DFT results

Task: estimate the GGA-PBEsol result for NaCrS₂ (sodium thiochromite) [No. 164] (in the unit cell of NaRhS₂).
Answer: magnetic moment per atom 0.75 μB per atom

Q: What does HSE give for Lu2Rh5B4 [Fmmm]?
A: The formation energy from the elements is -0.89 eV/atom.